| crystal | system | functional | remark | change in adsorption energy from the clean surface (positive if weaker) [eV] |
|---|---|---|---|---|
| H2 on Mo(321) with 10.8 preadsorbed O atoms per nm² | 1.11 nm² cell | RPBE//rev-vdW-DF2 | the same calculation in rev-vdW-DF2 missed its lab check on clean surfaces; it may split as it lands; it binds differently on the clean surface | 0.04 |